Computed values

| Formula | Symmetry | Case | Method | Remark | Result | observed |
|---|---|---|---|---|---|---|
| YO | R-3m | - | linear response in r2SCAN | - | λ_e-ph 0.17 | - |
| MgOsB2 | Pnma | - | r2SCAN | - | mass density 8.95 g/cm³; energy relative to the most stable decomposition products 42 meV per atom; cohesive energy E_c 5.74 eV atom⁻¹; DOS at E_F 0.18 per eV per atom | - |
| TiPdAs | P-62m | - | r2SCAN+rVV10 | - | maximum local magnetic moment 0.77 Bohr magnetons; saturation magnetization 0.00 T; spin polarization ratio at the Fermi energy (absolute value) 0.00 %; E(lowest non-FM order) − E(FM) -30.6 meV per magnetic atom | - |
| LiAlW2Si3N8 | P2_1/m | - | HSE06 | - | theoretical bandgap energy 2.66 eV | - |
| TiV6O8F6 | C2/m | - | r2SCAN | the magnetic order is undecided | magnetic moment per atom 0.57 Bohr magnetons per atom | - |
| SiC7 | P-43m | - | r2SCAN | - | volume per atom 6.8 Å^3/atom | - |
| gamma-MoC | - | - | PBEsol | - | room-temperature resistivity 7.6 μΩ cm | MoC (hexagonal): resistivity = 50 μΩ cm |
| LiMg4Cd4 | P-3m1 | - | r2SCAN, for the best-conducting or the mean polarisation | - | lowest plasmon energy for the electric field along the most conductive direction or averaged over directions 9.06 eV | - |
| MgHgZn2Se4 | I-42m | temperature: 300, mass of: Hg, mass: 65.4 | Boltzmann equation in r2SCAN+rVV10, with Hg's mass set to 65.4 | - | off-diagonal share of the phonon thermal conductivity at 300 K from r2SCAN Boltzmann transport with one atomic species assigned a different mass 3.39 %; 4-phonon to total scattering rate ratio τ_4ph⁻¹/τ_tot⁻¹ for heat-carrying modes with one element's mass rescaled (phonon BTE, r2SCAN, 300 K) 27.8 %; Λ_50 at 300 K (phonon BTE, r2SCAN, mass of one element changed) 52.3 nm; κ_ph,a (300 K, r2SCAN BTE, modified mass for one atomic species) 4.15 W m⁻¹ K⁻¹; b-axis lattice thermal conductivity at 300 K (BTE, r2SCAN) with the atomic mass of one element changed 4.15 W m⁻¹ K⁻¹; phonon thermal conductivity in the c direction at 300 K from the BTE with r2SCAN force constants and one element assigned a different mass 3.19 W m⁻¹ K⁻¹ | - |
| ordered In0.5Al1.5S3 | R3 | - | HSE06 | - | theoretical bandgap energy 3.15 eV | - |
| ordered MgTe0.25Se0.75 | R3m | - | r2SCAN+rVV10 | - | lattice thermal conductivity along the a axis at 300 K from the Boltzmann transport equation with r2SCAN 13.35 W m⁻¹ K⁻¹; b-axis lattice thermal conductivity at 300 K from the Boltzmann transport equation with r2SCAN 13.35 W m⁻¹ K⁻¹; κ_L,c(300 K) from DFT (r2SCAN) + phonon BTE 8.43 W m⁻¹ K⁻¹; phonon MFP at 50% of cumulative κ_L at 300 K from the Boltzmann transport equation with r2SCAN 65.6 nm; isotope-pure κ_ph at T = 300 K, averaged over directions (BTE, r2SCAN) 12.53 W m⁻¹ K⁻¹; 4-phonon to total scattering rate ratio for heat-carrying modes (phonon BTE, r2SCAN, 300 K) 16.5 % | - |
| CoZnInGa | P42nm | (100) surface, no spin | r2SCAN | - | surface energy γ 1.25 J/m2 | - |
| Tm2BeB3C2 | Pmc2_1 | - | first-order quasi-harmonic phonons in HSE06 (with r2SCAN's k-mesh correction) | - | mean atomic volume at 300 K from the HSE06 hybrid functional with lattice vibrations included 10.71 Å^3/atom; HSE06 share of the thermal expansion from γ > 0 modes offset by γ < 0 modes at 300 K 0.00 % | - |
| Na2BaBi2 | R-3m | - | HSE06+D3 | - | volume per atom 32.2 Å^3/atom | - |
| OsW2Te4 | P1 | - | r2SCAN+rVV10 | - | lattice thermal conductivity along the a axis at 300 K from the Boltzmann transport equation with r2SCAN 5.66 W m⁻¹ K⁻¹; b-axis lattice thermal conductivity at 300 K from the Boltzmann transport equation with r2SCAN 5.49 W m⁻¹ K⁻¹; κ_L,c(300 K) from DFT (r2SCAN) + phonon BTE 5.63 W m⁻¹ K⁻¹; phonon MFP at 50% of cumulative κ_L at 300 K from the Boltzmann transport equation with r2SCAN 124.8 nm; isotope-pure κ_ph at T = 300 K, averaged over directions (BTE, r2SCAN) 5.63 W m⁻¹ K⁻¹; 4-phonon to total scattering rate ratio for heat-carrying modes (phonon BTE, r2SCAN, 300 K) 1.6 % | - |
| Mg3MoAs2S2 | P6_3/mmc | - | r2SCAN | - | ε_s 18.5 | - |